DFT results

[optB86b-vdW] bilayer of ZrSSe (S-Zr-Se from the bottom) sliding from AbC AcB to AbC BaC stacking, sites labeled bottom to top, uppercase for anions and lowercase for cations (remark: not checked against measurements): lattice parameter fixed to that of the isolated monolayer = 3.708 angstrom, change in the electrostatic potential rise from the vacuum below to the vacuum above = -112.6 mV, magnitude of ΔP_2D/2 on switching (out-of-plane dipole per unit area) = 0.499 pC/m
[DFT-r2SCAN] single-layer CuBiP₂S₆ with the CuInP₂S₆ structure, polarization up, relaxed from polar initial positions (remark: not checked against measurements; another form is lower than the polar one): in-plane lattice parameter a = 6.287 angstrom, height difference h between the uppermost and lowermost atomic planes = 3.46 angstrom, out-of-plane dipole moment per unit area P_2D (positive upward) = 2.49 pC/m, electrostatic potential difference (top vacuum minus bottom vacuum) = 0.282 V